crystal, symmetry, case, theory, remark, result
MnWNbTa, No. 44, -, MACE-MPA-0 (machine-learned potential), -, highest Γ-point phonon frequency of the simulation cell 218.8 cm-1
ordered MgTe₀.₅S₀.₅, No. 8, -, PET-MAD-S 1.6 (machine-learned potential), -, highest Γ-point phonon frequency of the simulation cell 333.5 cm-1; alloy formation enthalpy from the P63mc parent compounds MgTe and MgS 52.39 meV per atom
SrH₂SeS, No. 156, -, HSE06+D3(BJ), -, highest Γ-point phonon frequency of the simulation cell 2697 cm-1; alloy formation enthalpy from the P3̄m1 parent compounds SrH₂S₂ and SrH₂Se₂ 0.903 meV per atom
ordered Sn₀.₂Si₀.₈C, No. 44, -, GGA-PBEsol, -, highest Γ-point phonon frequency of the simulation cell 863.4 cm-1; hole effective mass mh* harmonically averaged over directions 0.581 m_0
ordered In₀.₅Ga₀.₅At₃, No. 5, -, rVV10, -, highest Γ-point phonon frequency of the simulation cell 142.4 cm-1; alloy formation enthalpy from the C2/m parent compounds InAt₃ and GaAt₃ 3.251 meV per atom
AlTlCu₂Se₂S₂, No. 1, -, DFT-LDA, -, highest Γ-point phonon frequency of the simulation cell 412.2 cm-1
Al₂S₃, No. 9, -, HSE, -, highest Γ-point phonon frequency of the simulation cell 510.1 cm-1
Zn₆S₅O, No. 6, -, HSE, -, highest Γ-point phonon frequency of the simulation cell 457.0 cm-1; alloy formation enthalpy from the R3m parent compounds ZnO and ZnS 63.87 meV per atom
Sn3Te2I2, C2/m, -, r²SCAN, -, highest Γ-point phonon frequency of the simulation cell 136.7 cm-1
ordered Rb₀.₅K₀.₅CuO, No. 38, -, GGA-PBEsol, -, highest Γ-point phonon frequency of the simulation cell 622.8 cm-1; alloy formation enthalpy from the Cmcm parent compounds KCuO and RbCuO 5.302 meV per atom
Pt₃Mg, No. 69, -, PET-MAD-S 1.6 (machine-learned potential), -, highest Γ-point phonon frequency of the simulation cell 287.7 cm-1
ZnBa₂O₂Br₂, No. 12, -, r²SCAN, -, highest Γ-point phonon frequency of the simulation cell 691.9 cm-1
Na2O, P42/mnm, -, MACE-MPA-0+D3(BJ) (machine-learned potential), -, highest Γ-point phonon frequency of the simulation cell 384.1 cm-1
HgMn₃Te₄, No. 1, "[010] axis strained by +3%, remaining dimensions unchanged", r²SCAN, -, highest Γ-point phonon frequency of the simulation cell 181.4 cm-1; maximum site-projected spin moment 4.535 μ_B; strain-induced change in total energy 6.076 meV per atom; uniaxial stress σ (positive in tension) 1.978 GPa
FeLiF₄, No. 65, "[100] axis strained by +1.6%, remaining dimensions unchanged", MACE-MPA-0 (machine-learned potential), -, highest Γ-point phonon frequency of the simulation cell 479.3 cm-1; strain-induced change in total energy 1.535 meV per atom; uniaxial stress σ (positive in tension) 2.478 GPa
PtGe2, Fm-3m, -, HSE, -, highest Γ-point phonon frequency of the simulation cell 226.8 cm-1
Rb2VF4, I4/mmm, +0.5% biaxial strain in the (001) plane, r²SCAN, -, highest Γ-point phonon frequency of the simulation cell 496.2 cm-1; maximum site-projected spin moment 2.415 μ_B; strain-induced change in total energy 0.333 meV per atom; ⟨σ∥⟩ (tension positive) 0.610 GPa
Cs3RbBr8, Cm, -, HSE, -, highest Γ-point phonon frequency of the simulation cell 230.0 cm-1; alloy formation enthalpy from the C2/m parent compounds CsBr₂ and RbBr₂ 1.845 meV per atom
ZrBaO₃, No. 167, -, rigid-ion Morse (force field), doubtful, highest Γ-point phonon frequency of the simulation cell 928.5 cm-1
rock-salt ZnS, Fm-3m, -, r²SCAN, -, highest Γ-point phonon frequency of the simulation cell 277.4 cm-1
ordered LiTlS₀.₅TeSe₀.₅, No. 5, -, optB88-vdW, -, highest Γ-point phonon frequency of the simulation cell 370.2 cm-1; alloy formation enthalpy from the C2 parent compounds Li₂Tl₂STe₃ and Li₂Tl₂SSe₃ 3.028 meV per atom
ordered Ga₀.₇₅Al₀.₂₅P₀.₅As₀.₅, No. 8, -, MACE-MPA-0 (machine-learned potential), -, highest Γ-point phonon frequency of the simulation cell 406.6 cm-1
ordered Sr₀.₅Ca₀.₅Br₂, No. 10, -, MACE-MPA-0+D3(BJ) (machine-learned potential), -, highest Γ-point phonon frequency of the simulation cell 210.3 cm-1
Ga₂PN, No. 123, -, MACE-MPA-0 (machine-learned potential), -, highest Γ-point phonon frequency of the simulation cell 310.0 cm-1